DFT results

* luzonite Ga₃AlAs₄ [P4̄3m], neutral Al monovacancy (V_Al), Al-rich: r²SCAN unrelaxed formation energy E_f 4.53 eV, change in total magnetic moment 1 μB
* Cu₂(PO₄)F [C2/c], neutral F monovacancy (V_F), F-rich: r²SCAN unrelaxed formation energy E_f 3.49 eV
* TiCu₂ [Cmcm], neutral Cu monovacancy (V_Cu), Cu-rich: r²SCAN unrelaxed formation energy E_f 1.54 eV, change in total magnetic moment 0.1 μB
* Ag₃CuIn₄Te₈ [P4̄], neutral In monovacancy (V_In), Wyckoff position 2g (0, 0.5, 0.75), In-rich limit: r2SCAN+rVV10 unrelaxed formation energy E_f 3.19 eV